First-principles data

r2SCAN meta-GGA run on KBiHf2O6 (R3) finished: volume = 14.1 Å³ per atom
r2SCAN meta-GGA run on Li3IrAl4 (R3m, rhombohedral) finished: net moment = 0.00 μB per atom